| Compound | Space group | Case | Method | Remark | Result |
|---|---|---|---|---|---|
| gas-phase dissociation BMeI⁻ → BI⁻ + CH3 | - | - | ωB97M-V//ωB97X-D3(BJ) | not checked against measurements | energy change on dissociation at 0 K 3.54 eV |
| reaction 3 MoBr4(g) + 7 SiHCl3(g) + H2(g) → Mo3Si(s) + 6 SiBr2Cl2(g) + 9 HCl(g) | - | - | optB88-vdW//rev-vdW-DF2 | this method missed its lab check, putting depositions too far uphill | ΔE$_{rxn}$ (electronic) 0.81 eV; Gibbs free energy change at 200 °C for gaseous reactants and products each at 1 bar -1.32 eV; Gibbs free energy change at 300 °C for gaseous reactants and products each at 1 bar -1.75 eV; Gibbs free energy change at 400 °C for gaseous reactants and products each at 1 bar -2.17 eV |
| the reaction CH3C(CH2)CH3* → CH3C(CH)CH3* + H* on Mo/N-terminated β-Mo2N(001) | - | - | RPBE//rev-vdW-DF2 | - | forward activation barrier from the adsorbed reactant 0.66 eV; transition-state energy referenced to the vapour-phase reactant 0.54 eV |
| bare Si(100), with buckled dimers (p(2×2)) | - | O atom (bonded to C; 4.1 Å above the adsorbate-free surface's top heavy atom) of intact adsorbed Mo(CO)6, coverage 0.85 per nm² | r2SCAN+rVV10 | at best metastable, as a reacted form is lower | bond length d(O-C) 1.14 Å |
| cation–anion co-doped tetragonal ZrO$_2$ (P42/nmc) with Sc on 3.12% of cation sites and F on 1.56% of anion sites | - | stress-free, one quasi-random Zr31ScO63F cell | r2SCAN+rVV10 | - | volume per cation site 33.58 Å3 |
| elementary step CHCHCHCHC* + * → CCHCHCHC* + H* on Ru(10$\bar{1}$5) | - | - | r2SCAN+rVV10//rev-vdW-DF2 | the same calculation in rev-vdW-DF2 missed its lab check | forward activation barrier from the adsorbed reactant 0.06 eV |
| beta-Si3N4 | P63/m | interstitial O, charge +1, C1 symmetry, local vibrational mode: the only one, mainly a stretch of N-O | HSE06 at r2SCAN's lattice | - | vibrational frequency in the harmonic approximation 1440 cm-1 |
| gas-phase ion-pair formation e⁻ + SiH2(SMe) → SiH(SMe)⁺ + H⁻ + e⁻ | - | - | CCSD(T)//ωB97X-D3(BJ) | not checked against measurements | thermochemical threshold at 0 K 10.02 eV |
| CH$_4$ adsorbed on Ir(111) already carrying 7.8 CH adsorbates per square nanometre | - | 1.03 nm² cell | RPBE//rev-vdW-DF2 | the same calculation in rev-vdW-DF2 missed its lab check on clean surfaces | adsorption energy ΔE$_{ads}$ (exothermic negative) 0.06 eV; change in E$_{ads}$ with respect to the pristine surface (positive = less strongly bound) -0.03 eV |
| lone copper adatom at an A step on Cu(111) whose edge has magnesium in every second site | - | - | r2SCAN+rVV10 | this method missed its lab check on metal adatoms; the added element's arrangement is assumed; one such structure, met by chance | adsorption energy vs. the gas-phase atom in the incorporated or restructured geometry -4.155 eV |
| Al,Ge-codoped polar orthorhombic (Pca2_1) HfO$_2$ with Al on 12.5% and Ge on 6.25% of the cation sites and compensating vacancies on 3.12% of the O sites | - | stress-free, one quasi-random Hf26Al4Ge2O62 cell | r2SCAN+rVV10 | not checked against measurements; the polar phase is strongly distorted | average ion-clamped dielectric constant ε$_∞$ 4.49 |
| Al$_2$Au | No. 225 | O at a vacancy trap on the Au sublattice | PBEsol on rescaled r2SCAN geometries | not checked against measurements | log₁₀ c$_v$ for 50% O trapping at 100 °C (c$_v$ in vacancies per host atom) -26.5; log₁₀ c$_v$ for 50% O trapping at 400 °C (c$_v$ in vacancies per host atom) -14.9; log₁₀ c$_v$ for 50% O trapping at 800 °C (c$_v$ in vacancies per host atom) -9.5 |
| substitutional Ag on the Ta site in amorphous Ta$_{50}$N$_{32}$O$_{18}$ | - | mean over sites | RPBE on r2SCAN geometries | not checked against measurements; a learned potential made the glass | substitutional formation energy referenced to bulk Ag and bulk Ta 2.02 eV |
| alpha-quartz SiO$_2$ | - | complex of Si-site Al and H in an interstitial position, charge 0, atom: Al with 4 O at 1.69 to 1.89 Å, part of the defect | PBEsol ΔSCF on r2SCAN geometries | such values missed their lab check, which had only other elements | ΔE$_B$(Al 2p) relative to Al_Si (q = -1) 1.70 eV |
| Al$_7$InN$_8$ | No. 8 | Al-site Er, an ordered alloy, on the 2a site with 4 N neighbours at a mean 1.91 Å | r2SCAN with HSE06 band edges + a polaron self-interaction correction | may be too deep; the host's gap may be too narrow; 4f levels left out | (+/0) donor level above the valence band 0.24 eV; (+/0) donor level below the conduction band 4.29 eV |
| free-standing wurtzite (P6_3mc) AlN(0001) slab with 10 cation layers | - | bare | r2SCAN+rVV10 | not checked against measurements; unsure, as the film's gap is nearly or fully closed in r2SCAN+rVV10; rough | energy of an S = 1 state with respect to the S = 0 state 1.5 eV |
| amorphous 3:1:2 indium-gallium-zinc oxide | - | O atom (of a hydroxyl; neighbours Zn at 1.94 Å (which has 4 O), In at 2.13 Å (6 O), In at 2.31 Å (5 O); H at 1.046 Å; 1.05 Å from the defect) at interstitial H (charge +1; as a hydroxyl; nearest metals Zn at 2.3 Å, Zn at 2.4 Å, In at 2.6 Å, In at 2.6 Å and In at 2.8 Å), 1 eV broadening, energy scale calibrated to ZnO's measured peak | r2SCAN with half a core hole | such values missed their lab check; a learned potential made the glass | photon energy at which the O K-edge absorption cross section first reaches 0.25 Mb 533.28 eV; O K-edge absorption centroid position in the 528–548 eV window 540.31 eV; O K-edge NEXAFS peak position (1st of 2) 536.3 eV; energy of the 2nd of 2 peaks in the O K-edge XANES 540.6 eV |
| Ni13Ga9 | C2/m | r2SCAN structure, axes b < c < a | hybrid DFT (HSE06) | - | resistivity-mean free path product ρλ in the constant-λ approximation (from the orientationally averaged conductivity) 16.8 ×10⁻¹⁶ Ω m² |
| nitrogen substituting for oxygen together with added hydrogen near the amorphous Al$_2$O$_3$/amorphous InGaZnO$_4$ interface | - | 2.7 Å into the amorphous InGaZnO4 from interface 2 | hybrid DFT (HSE06) | one site in one model; the glass itself may hold the carrier; includes a wider rearrangement of the stack; an unsure charge correction; its depth differs with its charge; this method missed its lab check | E$_t$ − E$_v$ (+3/0), a-InGaZnO$_4$ 1.99 eV |
| AlCpCl adsorbed on Al-terminated Al3Ta(110) | - | - | r2SCAN+rVV10//rev-vdW-DF2 | the same calculation in rev-vdW-DF2 missed its lab check | E$_f$ (vs. Al(s), CH$_4$(g), HCl(g), H$_2$(g)) 3.95 eV |
| gaseous ZrMe2 | - | name: dimethylzirconium | binary-encounter-Bethe (BEB) theory on Hartree-Fock orbitals with an ωB97M-V threshold | not checked against measurements; Hartree-Fock's electronic state may differ from DFT's; a ground state's spin is unsure | peak electron-impact total ionization cross section (TICS) 12.2 Å²; peak position of the electron-impact ionization cross section 62 eV |
| amorphous 1:2:1 indium-gallium-zinc oxide | - | O atom (neighbours Ga at 1.81 Å (which has 4 O), In at 2.10 Å (5 O), In at 2.19 Å (6 O); 2.87 Å from the defect) at an O vacancy (charge +2; the missing O was bonded to 1 In, 1 Ga and 1 Zn; nearest metals Zn at 2.1 Å, Ga at 2.7 Å, In at 2.9 Å, Zn at 3.4 Å and Ga at 3.5 Å) | LAK with a full core hole on r2SCAN geometries | such values missed their lab check; a learned potential made the glass; includes a lasting rearrangement of the glass | oxygen K-edge absorption threshold shift ΔE relative to the same atom in the absence of the defect -0.40 eV; shift in the center of gravity of the O K-edge absorption relative to the same atom without the defect -0.12 eV |
| zinc-blende BP | No. 216 | P-site O, charge +1 | DFT (r2SCAN) | - | O self-force constant along the softest principal axis 8.8 eV/Å²; O self-force constant in the principal direction of intermediate stiffness 12.7 eV/Å²; on-site IFC of O (stiffest axis) 12.7 eV/Å² |
| rock-salt MgO | - | complex of Mg-site B and Mg-site Na, charge 0, Cs symmetry | RPBE at r2SCAN's lattice | - | average B–O bond length over 3 bonds to the defect B 1.418 Å; average Na–O bond length over 3 bonds to the defect Na 2.161 Å |